Simulation summary

Within HSE06, AgAl₃P₂Te₂ in P4̄m2, no. 115 is found to have an a-axis lattice constant of 4.049 Å, a length of lattice vector c of 12.30 Å, a volumetric mass density of 4.167 g cm⁻³, a mean NN distance of 2.503 Å and a mean bond length at the P site for 4-fold coordination of 2.410 Å. Cu substituting for Ta (site 2 of 2) in TaIr in Pmma (1 in 12) was studied in r2SCAN, where its a-axis lattice constant equals 13.68 Å, its lattice parameter b equals 2.860 Å, its length of lattice vector c equals 4.798 Å, its average bond length at the dopant site (12 nearest neighbors) equals 2.784 Å and its volume change per atom equals -1.335 %. Within r2SCAN, the point defect Ga_Zn in stannite-type CuInS₄Zn₂ (1 out of 8) is found to have an a-axis lattice constant of 5.475 Å, a length of lattice vector c of 11.02 Å, an average bond length at the dopant site (4 nearest neighbors) of 2.397 Å and a volume change per atom of 1.348 %. B substituting for Ni in Ni2SiO4 in Fd-3m (1 in 8) was studied in r2SCAN, where its a-axis lattice constant equals 8.108 Å, its average bond length at the dopant site (6 nearest neighbors) equals 1.938 Å and its volume change per atom equals 2.179 %.